amorphous In-Ga oxide (In:Ga = 1:1), O atom (bonded to 3 Ga; 3.75 Å from the defect) at interstitial H (charge -1; as a hydroxyl; nearest metals Ga at 2.3 Å, In at 2.6 Å, In at 2.7 Å, Ga at 2.7 Å and Ga at 2.7 Å) by r2SCAN (remark: not checked against measurements; a learned potential made the glass; metals trap two of the electrons, and in HSE06 such forms are almost never as stable as charge +1; includes a lasting rearrangement of the glass; without the cell's charged background, about 0.2 eV higher per unit of positive charge; with the core hole its sign may differ) → initial-state O 1s binding-energy shift (relative to its element's mean in the defect-free film) -0.16 eV, initial-state O 1s binding-energy shift (relative to the same atom without the defect) 0.03 eV
wurtzite zinc oxide, $\mathrm{Ag_{Zn}}$–$\mathrm{S_{O}}$ complex, charge 0, spin 1/2, about C3v symmetry, nucleus: S with 3 Zn at 2.27 Å and 1 Ag at 2.32 Å, part of the defect, 2.32 Å from the atom with the most spin by DD-PBE0 on HSE06 geometries → quadrupole coupling eQVzz/h of ³³S -20.2 MHz, net spin on the atom (in its Voronoi cell) 0.318 electrons
Ir(111), with a quarter layer of O in fcc hollows (2×2), Cl atom (bonded to Si) of intact adsorbed SiCl2, coverage 0.98 per nm² by RPBE ΔSCF on r²SCAN+rVV10 geometries (remark: its lab check passed, but had no case like this; a bond of the surface opens) → core-level Cl 2p3/2 binding energy (from the Fermi level, calibrated to one measured line) 198.85 eV
amorphous multicomponent oxide with In, Ga and Zn cations in a mole ratio of 2:3:1, O atom (bonded to 1 In, 1 Ga and 2 Zn; 2.81 Å from the defect) at interstitial H (charge -1; as a hydroxyl; nearest metals Ga at 2.3 Å, In at 2.7 Å, In at 2.8 Å, In at 3.1 Å and Ga at 3.2 Å) by LAK on r²SCAN geometries (remark: such values missed their lab check; a learned potential made the glass; it may ionize in a larger cell; metals trap two of the electrons, and in HSE06 such forms are almost never as stable as charge +1) → quadrupole coupling C_Q of ¹⁷O 2.27 MHz
Os$_2$Al$_3$ (space group I4/mmm), freestanding 0.36-nm-thick (101)-oriented thin film, atomic layers: 6, termination: Al on both faces, as-cut spacing to next Al layer: 0.59 Å, temperature: 300 K, transport direction: [1$\bar{1}$$\bar{1}$] by PBEsol + non-self-consistent spin-orbit coupling on rescaled r²SCAN geometries (remark: not checked against measurements) → ballistic conductance per width (Fermi level shifted by -0.2 eV) 1.09 G₀/nm, ballistic conductance per width (Fermi level shifted by -0.1 eV) 1.05 G₀/nm, ballistic conductance per width (Fermi level shifted by +0.1 eV) 1.31 G₀/nm, ballistic conductance per width (Fermi level shifted by +0.2 eV) 0.977 G₀/nm
4H-silicon carbide, $\mathrm{S_{C}}$–$\mathrm{Ti_{Si}}$ complex, 4H polytype, charge +1, Cs but nearly C3v symmetry, atom: the defect's S, with 3 Si and 1 Ti as neighbours by r2SCAN → single-atom (Einstein) wavenumber (stiffest axis, with all other atoms held) 407 cm-1, single-atom (Einstein) wavenumber (middle axis, with all other atoms held) 400 cm-1, single-atom (Einstein) wavenumber (softest axis, with all other atoms held) 386 cm-1
intermediate of the gas-phase ligand exchange Ir(Me-amd)(CO)2 + SiH3N(CH3)2 → Ir(N(CH3)2)(CO)2 + SiH3N(C(CH3)(NCH3))(CH3), singlet, with both the old and the new bonds; Me-amd: N,N'-dimethylacetamidinate by PW6B95-D3(BJ)//ωB97X-D3(BJ) (remark: not checked against measurements) → enthalpy at 298 K relative to the separated reactants -7.6 kJ/mol
subsurface interstitial P under the Mo(110) surface, 1.8 P atoms/nm², most stable site up to 2.15 Å deep by rev-vdW-DF2 (remark: metastable, as a structure with a displaced host atom lies over 1 eV lower) → vibrational frequency of P in the fixed host (lowest of three modes) 384 cm⁻¹, vibrational frequency of P in the fixed host (middle of three modes) 426 cm⁻¹, vibrational frequency of P in the fixed host (highest of three modes) 587 cm⁻¹
Ir substituting for one Si atom at a depth of 4.2 Å in Si-terminated TaSi$_2$(10$\bar{1}$2) by rev-vdW-DF2 → height of Ir above the clean surface's top atoms -3.96 Å, displacement of Ir from the lattice site 0.19 Å, distance from Ir to the nearest Si 2.48 Å, distance from Ir to the nearest Ta 2.63 Å, Bader charge of Ir -1.28 e, largest displacement of a host atom 0.24 Å
wurtzite gallium nitride, $\mathrm{Si_{Ga}}$–$\mathrm{V_{Ga}}$ complex, charge state 0, C1 symmetry by PBEsol at r²SCAN's lattice (remark: the ground state's spin is unsure) → bond length Si-N (the shortest at the defect) 1.703 Å
slab model of the orthorhombic Pca21 HfO$_2$ (011) surface (free-standing, 8 cation layers), polar axis c, 1 O²⁻ added on the positive face and 1 O²⁻ removed from the negative face per 37 Å² cell by HSE06 on r²SCAN+rVV10 geometries (remark: not checked against measurements; includes the effect of the field from its faces' net charge; the bare film is only metastable; it may have no barrier to the lower form; only metastable) → energy change from the bare film (per pair of charges put on the faces, negative if favorable) 0.182 eV
Si solutes at the coherent Σ3 (112) twin, tilt axis [1$\bar{1}$0], in bcc W, substitutional at W site, 1.36 solute atoms/nm² by r2SCAN → shortest Si-W distance 2.66 Å, Bader charge of the Si solute -0.43 e, expansion normal to the boundary, relative to the clean one -0.04 Å